RbV₅Se₈ (C2/m) / r2SCAN+rVV10 (remark: the magnetic order is undecided) / highest magnetic moment on any atom: 1.83 Bohr magnetons / Js: 0.08 T / magnitude of the spin polarization at the Fermi level: 79 % / min(E_non-FM) − EFM: -6 meV per magnetic atom
Sc₄V₂O₉ (P3̄c1) / HSE (remark: the magnetic order is undecided) / highest magnetic moment on any atom: 1.53 Bohr magnetons / Js: 0.00 T / min(E_non-FM) − EFM: -6 meV per magnetic atom
La₃Mn₂S₆Cl (P2₁) / r²SCAN / highest magnetic moment on any atom: 4.25 Bohr magnetons / Js: 0.00 T / min(E_non-FM) − EFM: -40 meV per magnetic atom
CsCeMnO₃ (Cmcm) / r2SCAN+U / highest magnetic moment on any atom: 3.85 Bohr magnetons / Js: 0.00 T / min(E_non-FM) − EFM: -25 meV per magnetic atom
TiV₁₅O₂₄ (P1) / r2SCAN+U (remark: the magnetic order is undecided) / highest magnetic moment on any atom: 1.72 Bohr magnetons / Js: 0.14 T / min(E_non-FM) − EFM: -11 meV per magnetic atom
CrMoF6 (R-3) / r2SCAN+U / highest magnetic moment on any atom: 2.38 Bohr magnetons / Js: 0.00 T / min(E_non-FM) − EFM: -8 meV per magnetic atom
Mn₃GeC (R3̄m) / revTPSS / highest magnetic moment on any atom: 1.50 Bohr magnetons / Js: 0.00 T / magnitude of the spin polarization at the Fermi level: 0.00 % / min(E_non-FM) − EFM: -33 meV per magnetic atom
Mn₃FeSi₄ (R3) / r²SCAN / highest magnetic moment on any atom: 2.11 Bohr magnetons / Js: 0.91 T / magnitude of the spin polarization at the Fermi level: 53 % / min(E_non-FM) − EFM: 60 meV per magnetic atom
MoMnAs2 (Pmn21) / r²SCAN / highest magnetic moment on any atom: 3.38 Bohr magnetons / Js: 0.55 T / magnitude of the spin polarization at the Fermi level: 9 % / min(E_non-FM) − EFM: 139 meV per magnetic atom
Mo₁₃O₃₃ (P1) / r2SCAN+U (remark: the magnetic order is undecided) / highest magnetic moment on any atom: 1.30 Bohr magnetons / Js: 0.00 T
CoRu₃ (P6₃/mmc) / r²SCAN / highest magnetic moment on any atom: 1.34 Bohr magnetons / Js: 0.00 T / magnitude of the spin polarization at the Fermi level: 0.00 % / min(E_non-FM) − EFM: -36 meV per magnetic atom
Cr₈Rh (I4/mmm) / r²SCAN / highest magnetic moment on any atom: 2.61 Bohr magnetons / Js: 0.00 T / magnitude of the spin polarization at the Fermi level: 0.00 % / min(E_non-FM) − EFM: -301 meV per magnetic atom